Crystal  Symmetry  Case  Theory  Remark  Result
La6Ge3I5  C2/m  crystal structure from r²SCAN, cell edges b, c, a in order of increasing length  LAK + Boltzmann transport with a constant mean free path  the same calculation in r2SCAN missed its lab check; without dispersion, so weakly bound layers or chains may lie too far apart; so anisotropic that a polycrystal's value can lie far from the mean  orientation-averaged normal Hall coefficient at 295 K (low field, negative for n-type conduction) -25.7 ×10⁻¹⁰ m³/C
L10 GaTi  P4/mmm  -  r²SCAN + Boltzmann transport with electron-phonon scattering  this method missed its lab check on Hall coefficients for a constant mean free path  normal Hall coefficient at 295 K (low field along a, negative for n-type conduction) -1.03 ×10⁻¹⁰ m³/C; low-field ordinary Hall coefficient R_H at 295 K for B ∥ c -0.325 ×10⁻¹⁰ m³/C; orientation-averaged normal Hall coefficient at 295 K (low field, negative for n-type conduction) -0.796 ×10⁻¹⁰ m³/C; Hall mobility μ_H limited by electron-phonon scattering (T = 295 K, from orientationally averaged quantities) 5.5 cm²/(V s)
fluorite-type Sn2Pt  Fm-3m  -  r²SCAN + Boltzmann transport with electron-phonon scattering  this method missed its lab check on Hall coefficients for a constant mean free path  ordinary R_H at 295 K (low-field limit, negative if electron-like) 2.47 ×10⁻¹⁰ m³/C; phonon-limited Hall mobility μ_H at 295 K 21 cm²/(V s)
Zn2Sr  Imma  r2SCAN-optimized geometry with lattice parameters a < c < b  r²SCAN + Boltzmann transport with a constant mean free path  this method missed its lab check; a component's sign depends on the scattering that is assumed; the bands' parts of the mean Hall coefficient nearly cancel, so unequal scattering could change even its sign  normal Hall coefficient at 295 K (low field along a, negative for n-type conduction) -2.15 ×10⁻¹⁰ m³/C; weak-field ordinary Hall coefficient at 295 K with the magnetic field along the b axis -0.424 ×10⁻¹⁰ m³/C; low-field ordinary Hall coefficient R_H at 295 K for B ∥ c 2.59 ×10⁻¹⁰ m³/C; orientation-averaged normal Hall coefficient at 295 K (low field, negative for n-type conduction) 0.005 ×10⁻¹⁰ m³/C
SnLa  Cmcm  r2SCAN-optimized geometry with lattice parameters c < a < b  r²SCAN + SOC + Boltzmann transport with a constant mean free path  the same calculation in r2SCAN missed its lab check; so anisotropic that a polycrystal's value can lie far from the mean  normal Hall coefficient at 295 K (low field along a, negative for n-type conduction) 1.04 ×10⁻¹⁰ m³/C; weak-field ordinary Hall coefficient at 295 K with the magnetic field along the b axis 4.49 ×10⁻¹⁰ m³/C; low-field ordinary Hall coefficient R_H at 295 K for B ∥ c 3.44 ×10⁻¹⁰ m³/C; orientation-averaged normal Hall coefficient at 295 K (low field, negative for n-type conduction) 2.99 ×10⁻¹⁰ m³/C
Na2K  P63/mmc  r2SCAN-relaxed structure  PBEsol + Boltzmann transport with a constant relaxation time  the same calculation in r2SCAN missed its lab check on Hall coefficients for a constant mean free path; a lower, magnetic state may exist  normal Hall coefficient at 295 K (low field along a, negative for n-type conduction) -4.05 ×10⁻¹⁰ m³/C; low-field ordinary Hall coefficient R_H at 295 K for B ∥ c -2.81 ×10⁻¹⁰ m³/C; orientation-averaged normal Hall coefficient at 295 K (low field, negative for n-type conduction) -3.64 ×10⁻¹⁰ m³/C
CaPdIn2  Cmcm  r2SCAN structure, axes a < c < b  r²SCAN + Boltzmann transport with a constant relaxation time  this method missed its lab check on Hall coefficients for a constant mean free path; a component's sign depends on the scattering that is assumed  normal Hall coefficient at 295 K (low field along a, negative for n-type conduction) -0.368 ×10⁻¹⁰ m³/C; weak-field ordinary Hall coefficient at 295 K with the magnetic field along the b axis 3.40 ×10⁻¹⁰ m³/C; low-field ordinary Hall coefficient R_H at 295 K for B ∥ c 1.36 ×10⁻¹⁰ m³/C; orientation-averaged normal Hall coefficient at 295 K (low field, negative for n-type conduction) 1.46 ×10⁻¹⁰ m³/C
B2 CdCa  -  -  PBEsol + Boltzmann transport with electron-phonon scattering  the same calculation in r2SCAN missed its lab check on Hall coefficients for a constant mean free path  ordinary R_H at 295 K (low-field limit, negative if electron-like) 0.580 ×10⁻¹⁰ m³/C; phonon-limited Hall mobility μ_H at 295 K 5.4 cm²/(V s)
Fe3C-type Pd3Si  -  r2SCAN-optimized geometry with lattice parameters c < a < b  r²SCAN + SOC + Boltzmann transport with a constant relaxation time  the same calculation in r2SCAN missed its lab check on Hall coefficients for a constant mean free path  normal Hall coefficient at 295 K (low field along a, negative for n-type conduction) 13.0 ×10⁻¹⁰ m³/C; weak-field ordinary Hall coefficient at 295 K with the magnetic field along the b axis -11.9 ×10⁻¹⁰ m³/C; low-field ordinary Hall coefficient R_H at 295 K for B ∥ c 8.33 ×10⁻¹⁰ m³/C; orientation-averaged normal Hall coefficient at 295 K (low field, negative for n-type conduction) 3.15 ×10⁻¹⁰ m³/C
SnZr2C MAX phase  P63/mmc  r2SCAN-relaxed structure  HSE06 + Boltzmann transport with a constant mean free path  the same calculation in r2SCAN missed its lab check; a component's sign depends on the scattering that is assumed  normal Hall coefficient at 295 K (low field along a, negative for n-type conduction) -1.90 ×10⁻¹⁰ m³/C; low-field ordinary Hall coefficient R_H at 295 K for B ∥ c -1.47 ×10⁻¹⁰ m³/C; orientation-averaged normal Hall coefficient at 295 K (low field, negative for n-type conduction) -1.76 ×10⁻¹⁰ m³/C
full-Heusler SnHfNi2  -  r2SCAN-relaxed structure  HSE06 + Boltzmann transport with a constant mean free path  the same calculation in r2SCAN missed its lab check  ordinary R_H at 295 K (low-field limit, negative if electron-like) 3.76 ×10⁻¹⁰ m³/C
SnNbNi2  Fm-3m  r2SCAN-relaxed structure  PBEsol + Boltzmann transport with a constant mean free path  the same calculation in r2SCAN missed its lab check; the lattice has imaginary phonons at 295 K in one or more functionals  ordinary R_H at 295 K (low-field limit, negative if electron-like) -3.36 ×10⁻¹⁰ m³/C